Calculated properties

Calculations on Zr substituting for Ga at the 180° domain wall on (21-30) in wurtzite GaN (kinked IDB*, kink spacing 2½ cells, migrating by kink motion, charge state +1, one defect per 87 Å² of wall) with r²SCAN+rVV10 (remark: not checked against measurements) yield a barrier to domain-wall motion in the defect-free reference, same wall area of 1.138 eV.
With r²SCAN+rVV10, we obtain for Y_Zr–V_O complex at the 180° (010) domain wall in orthorhombic Pca2_1 ZrO2 (opposite sign of tetragonal distortion in the two domains, no polar-layer offset, local Pbca structure, defect of charge +1 at fractional coordinates (0, 0, 0) and (0.25, -0.25, 0.25) of the paraelectric parent, 3-coordinated oxygen site, wall area 54 Å² per defect, oxygen crosses the cation plane as the wall moves) (remark: not checked against measurements) a barrier to domain-wall motion in the defect-free reference, same wall area of 0.656 eV.
Calculations on La_Hf–V_O complex at the 180° (010) domain wall in orthorhombic Pca2_1 Hf0.5Zr0.5O2 (tetragonal pattern: kept, polar layers: in register, cation order: alternating planes along c, defect charge: +1, positions in nonpolar parent cell: (0, 0, 0) and (0.25, -0.25, -0.25), O site coordination: 3, wall area per defect: 53 Å², wall motion path: O stays in its cation tetrahedron) with r²SCAN on r²SCAN+rVV10 geometries (remark: not checked against measurements) yield a barrier to domain-wall motion in the defect-free reference, same wall area of 0.158 eV.
Calculations on a proton bound to O at the 180° domain wall on (010) in polar orthorhombic (Pca21) HfO2 (with the tetragonal pattern kept and the polar layers in register, charge +1, defect at (0.25, 0.75, 0.25) of the non-polar parent's cell, 3-fold O site, one defect per 53 Å² of wall, wall moving with oxygen staying in its cation tetrahedron) with PBEsol on r²SCAN+rVV10 geometries (remark: not checked against measurements) yield a barrier to domain-wall motion in the defect-free reference, same wall area of 0.234 eV.
Calculations on Al impurity replacing Hf at the 180° DW on (010) in the polar o-phase (Pca2_1) of Hf0.5Zr0.5O2 (with the tetragonal pattern kept and the polar layers in register, cations ordered in planes that alternate along c, at +1% biaxial strain across the polar axis, charge -1, defect at (0, 0, 0) of the non-polar parent's cell, one defect per 53 Å² of wall, wall moving with oxygen staying in its cation tetrahedron) with LDA on r²SCAN+rVV10 geometries (remark: not checked against measurements) yield a barrier to domain-wall motion in the defect-free reference, same wall area of 0.138 eV.
Calculations on Y impurity replacing Hf at the 180° DW on (010) in the polar o-phase (Pca2_1) of HfO2 (with the tetragonal pattern kept and the polar layers in register, at -1% biaxial strain across the polar axis, charge -1, defect at (0, 0, 0) of the non-polar parent's cell, one defect per 53 Å² of wall, wall moving with oxygen staying in its cation tetrahedron) with LDA on r²SCAN+rVV10 geometries (remark: not checked against measurements) yield a barrier to domain-wall motion in the defect-free reference, same wall area of 0.128 eV.
Calculations on wurtzite AlN, 180° DW, (21-30) wall plane, V_N at the wall (kinked IDB*, kink spacing 2½ cells, migrating by kink motion, charge state +1, one defect per 82 Å² of wall) with PBEsol on r²SCAN+rVV10 geometries (remark: not checked against measurements) yield a barrier to domain-wall motion in the defect-free reference, same wall area of 0.940 eV.
With HSE06 on r²SCAN+rVV10 geometries, we obtain for a missing O atom at the (100) 180° domain wall of ferroelectric orthorhombic HfO2 (space group Pca2₁) (with the tetragonal pattern reversed and the polar layers in register, charge 0, defect at (0.25, 0.75, 0.25) of the non-polar parent's cell, 3-fold O site, one defect per 51 Å² of wall, wall moving with oxygen crossing the cation plane) (remark: not checked against measurements) a barrier to domain-wall motion in the defect-free reference, same wall area of 0.097 eV.
Calculations on N in place of O at the 180° domain wall on (100) in polar orthorhombic (Pca21) Hf0.5Zr0.5O2 (with the tetragonal pattern reversed and the polar layers in register, cations ordered in planes that alternate along c, charge -1, defect at (0.25, 0.75, 0.25) of the non-polar parent's cell, 3-fold O site, one defect per 51 Å² of wall, wall moving with oxygen crossing the cation plane) with r²SCAN+rVV10 (remark: not checked against measurements) yield a barrier to domain-wall motion in the defect-free reference, same wall area of 0.112 eV.
Calculations on Ba substituting for Al at the 180° domain wall on (10-10) in wurtzite AlN (zigzag-type IDB*, defect charge state -1, defect coverage of one per 93 Å² of wall, planar wall displacement) with HSE06 on r²SCAN+rVV10 geometries (remark: not checked against measurements) yield a barrier to domain-wall motion in the defect-free reference, same wall area of 3.071 eV.
Calculations on a hydrogen ion (proton) bound to O at the 180° ferroelectric domain wall on (010) in polar orthorhombic (Pca2₁) ZrO2 (opposite tetragonal-mode signs in the two domains, no polar-layer offset (locally Pbca), q = +1, defect at nonpolar parent coordinates (0.25, 0.75, 0.25), 3-coordinate O site, 54 Å² of DW per defect, DW motion with O crossing the cation plane) with PBEsol on r²SCAN+rVV10 geometries (remark: not checked against measurements) yield a barrier to domain-wall motion in the defect-free reference, same wall area of 0.650 eV.
With r²SCAN+rVV10, we obtain for a missing O atom at the (010) 180° domain wall of ferroelectric orthorhombic Hf0.5Zr0.5O2 (space group Pca2₁) (with the tetragonal pattern kept and the polar layers in register, cations ordered in planes that alternate along c, at +1% biaxial strain across the polar axis, charge +2, defect at (0.25, 0.75, 0.25) of the non-polar parent's cell, 3-fold O site, one defect per 53 Å² of wall, wall moving with oxygen staying in its cation tetrahedron) (remark: not checked against measurements) a barrier to domain-wall motion in the defect-free reference, same wall area of 0.187 eV.
With LDA on r²SCAN+rVV10 geometries, we obtain for Ce impurity replacing Hf at the 180° DW on (100) in the polar o-phase (Pca2_1) of HfO2 (tetragonal mode in phase across the wall, in-register polar layers, 0 charge state, defect position (0, 0, 0) in nonpolar parent cell units, one defect every 51 Å² of wall, non-crossing wall motion (O within its cation tetrahedron)) (remark: not checked against measurements; depends on the cell's width) a barrier to domain-wall motion in the defect-free reference, same wall area of 0.316 eV.
With LDA on r²SCAN+rVV10 geometries, we obtain for Ta impurity replacing Zr at the 180° DW on (010) in the polar o-phase (Pca2_1) of ZrO2 (defect at (0, 0, 0) of the nonpolar prototype cell, charge state +1, one per 54 Å² of a Pbca-type wall that reverses the tetragonal pattern, keeps polar-layer registry and moves with O crossing the cation plane) (remark: not checked against measurements) a barrier to domain-wall motion in the defect-free reference, same wall area of 0.690 eV.
With LDA on r²SCAN+rVV10 geometries, we obtain for Si in place of Al at the 180° domain wall on (21-30) in wurtzite AlN (an IDB* with a kink every 2½ cells, whose step moves those kinks, charge +1, one defect per 82 Å² of wall) (remark: not checked against measurements) a barrier to domain-wall motion in the defect-free reference, same wall area of 0.976 eV.
Calculations on Y impurity replacing Hf at the 180° DW on (010) in the polar o-phase (Pca2_1) of Hf0.5Zr0.5O2 (wall preserving the tetragonal pattern and polar-layer registry, alternating cation layers stacked along c, defect of charge -1 at (0, 0, 0) in the nonpolar parent cell, one per 53 Å² of wall, oxygen shifting only within its metal tetrahedron as the wall advances) with HSE06 on r²SCAN+rVV10 geometries (remark: not checked against measurements) yield a barrier to domain-wall motion in the defect-free reference, same wall area of 0.145 eV.